First-principles data

GGA-PBE run on intermetallic CoFe(0 1 0) surface (space group Cmmm), film thickness 10.0 Å finished: work function = 4.11 eV